Computed values

1. Sn2SiGe3 [Imm2]: HSE06 E_f 0.10 eV/atom
2. fluorite-type PtSn2 [Fm-3m]: PBEsol E_f -0.48 eV/atom
3. ZrNiCuAl [P63mc]: r2SCAN E_f -0.52 eV/atom
4. ordered Sn0.75Si0.25O2 [R-3]: LAK (remark: doubtful: it includes the strain energy of another functional's geometry) E_f -2.00 eV/atom
5. ZnSb2 (zinc antimonide) [Pna21]: HSE06 E_f -0.11 eV/atom
6. InGaAlAs3 (indium gallium aluminum arsenide) [P63mc]: PBEsol E_f -0.28 eV/atom
7. ordered CaMgSi1.5Ge1.5 [Pm]: r2SCAN E_f -0.21 eV/atom
8. Cu2MgSiSe2Te2 [C2]: mBEEF (remark: doubtful: it includes the strain energy of another functional's geometry) E_f -0.45 eV/atom
9. Cs2TeS2 [Cmc21]: PET-OMat-S (machine-learned potential) E_f -0.85 eV/atom
10. VW2N3 [Cm]: PBEsol E_f -0.72 eV/atom
11. CaPb4Se4S [I4/m]: PET-OMat-S (machine-learned potential) E_f -0.85 eV/atom
12. Cs2HgSiSe4 [I-4]: r2SCAN E_f -0.92 eV/atom
13. Mg2CdZn3S6 (magnesium cadmium zinc sulfide) [P3m1]: r2SCAN E_f -1.01 eV/atom
14. Cs2CaMgF6 (cesium calcium magnesium fluoride) [Fm-3m]: PBEsol E_f -3.37 eV/atom
15. ordered Mg0.2Cd0.8Te [I-4m2]: LDA E_f -0.46 eV/atom
16. intermetallic Ti2Mo [I4/mmm]: r2SCAN E_f -0.05 eV/atom
17. intermetallic Ti4PdAg [Cmmm]: MACE-MPA-0 (machine-learned potential) E_f -0.25 eV/atom
18. VCrB (vanadium chromium boride) [Ima2]: RPA@r²SCAN E_f -0.48 eV/atom
19. Ba2H2O2ClBr [P3m1]: r²SCAN+rVV10 (remark: doubtful: it includes the strain energy of another functional's geometry) E_f -2.34 eV/atom
20. SiGe3Cl8 [Pm]: rVV10 E_f -0.94 eV/atom
21. MgCd5Te6 [R3]: r2SCAN E_f -0.65 eV/atom
22. HgSnS2 [R-3m]: PET-OMat-S (machine-learned potential) E_f -0.20 eV/atom
23. Ba3In2As4 (barium indium arsenide) [C2/c]: r²SCAN+D4 E_f -1.07 eV/atom
24. ordered SnS0.4Se0.4Te0.2 [R3m]: optB88-vdW (remark: doubtful: it includes the strain energy of another functional's geometry) E_f -0.48 eV/atom
25. NaInTe2 [R-3m]: vdW-DF2 E_f -0.57 eV/atom
26. intermetallic BaSrPtGa [R3m]: PBEsol E_f -0.65 eV/atom
27. SbB3N4 [P-4m2]: r2SCAN (remark: doubtful) E_f -0.39 eV/atom
28. intermetallic NbV2Mo [F-43m]: HSE06 E_f -0.01 eV/atom
29. Ti4C2SSe [P-6m2]: MACE-MPA-0 (machine-learned potential) E_f -1.18 eV/atom
30. ordered Al2Sn0.5Si0.5S [I-4]: LDA E_f -0.36 eV/atom
31. intermetallic Sr2Rh3Sn [R-3m]: HSE06 E_f -0.58 eV/atom
32. ordered Hf0.5Zr0.5N [P-3m1]: OFR2 (remark: doubtful: it includes the strain energy of another functional's geometry) E_f -1.96 eV/atom